Calculated properties

| compound | system | method | result |
|---|---|---|---|
| monoclinic HfO₂ | O-site N next to Hf-site Y, defect charge +4, O site with CN = 3, C1 point symmetry | HSE06 at r²SCAN's lattice | interatomic distance d_N–O from the defect N, averaged over 2 adjacent O atoms 1.246 Å |
| m-O₂Zr | Zr-site Ge next to O-site N, defect charge +3, O site with CN = 3, C1 point symmetry | r2SCAN | interatomic distance d_N–O from the defect N, averaged over 2 adjacent O atoms 1.423 Å; total spin moment m_spin 0 μ_B |